DFT results

[r2SCAN meta-GGA] ordered Y2NBr1.5Cl1.5 in Cm: mean distance from Cl to its 3 nearest neighbours = 2.790 Å, mean distance from Br to its 3 nearest neighbours = 2.944 Å